(SF3)(BF4) [R3m], element: S, hole: whole by r²SCAN, with a whole hole => energy of the first inflection in the sulfur K-edge XANES in the full core-hole (FCH) approximation 2477.8 eV, energy of the first absorption maximum at the sulfur K edge in the full-core-hole (FCH) approximation 2478.3 eV, cross-section σ at the first sulfur K-edge NEXAFS peak with a full 1s hole 1.400 Mb, S K-edge XANES main peak position with a full core hole 2478.3 eV
trigonal Na2SO3 [P-3], element: S, hole: whole by r²SCAN, with a whole hole => energy of the first inflection in the sulfur K-edge XANES in the full core-hole (FCH) approximation 2477.4 eV, energy of the first absorption maximum at the sulfur K edge in the full-core-hole (FCH) approximation 2477.9 eV, cross-section σ at the first sulfur K-edge NEXAFS peak with a full 1s hole 0.739 Mb, S K-edge XANES main peak position with a full core hole 2477.9 eV